Calculated properties

With HSE12, we obtain for trigonal BaSrZn2Si2 (barium strontium zinc silicide) in P-3m1 a lowest q = 0 optical phonon frequency ν_opt (minus sign if imaginary) of 78.08 cm⁻¹.

With DFT-LDA, we obtain for monoclinic BaPbHf2O6 (barium lead hafnium oxide) in Cm (remark: doubtful) a reciprocal of the direction-averaged inverse hole effective mass of 3.974 mₑ.

With DFT (PBEsol), we obtain for trigonal SrPbSO6 in P312 a static relative permittivity of 14.9.

Calculations on trigonal VMoAs2 (vanadium molybdenum arsenide) in P-3m1 with r2SCAN meta-GGA yield a bulk resistivity at room temperature of 35.8 μΩ·cm.